First-principles data

Within LDA, TaWS$_{4}$ (space group P$\bar{6}$m2, #187) is found to have a ΔE$_{f}$ of -1.13 eV atom⁻¹. Ga$_{5}$AlAs$_{6}$ (space group Cm, #8) (+0.8% uniaxial strain along [001]) was studied in GGA-PBEsol, where its computed energy gap equals 0.51 eV. Ga$_{2}$AlP$_{3}$ (space group P6$_{3}$mc, #186) was studied in GGA-PBEsol, where its computed energy gap equals 1.31 eV. As2SiMoO8 (space group Pm) was studied in rev-vdW-DF2 (remark: doubtful), where its hole conductivity effective mass (directional harmonic mean) equals 2.467 m0. Within rev-vdW-DF2, ScB$_{2}$N$_{3}$ (space group Amm2, #38) (on the lattice of AlB2N3) is found to have an electron effective mass m* of 0.55 m0. Al4In7GaN12 (space group P3m1) was studied in GGA-PBEsol, where its minimum optical phonon frequency ω$_{min}$ at the Γ point (imaginary modes negative) equals 73.92 cm⁻¹. Ge$_{2}$C$_{3}$ (space group R3m, #160) (at 6 GPa) was studied in rVV10, where its computed energy gap equals 0.00 eV. Within PET-MAD-S 1.6 (machine-learned potential), HfV$_{4}$C$_{3}$ (space group P6$_{3}$/mmc, #194) (at 7.5 GPa) is found to have a cell volume per atom of 10.8 Å^3/atom.